Computed values

Calculations on the NO₃Zr₈(110) surface (C2/m) (outermost layer a half-occupied layer of O, subsurface 2 Zr) with r2SCAN yield a surface energy per unit area of 1.89 J m-2.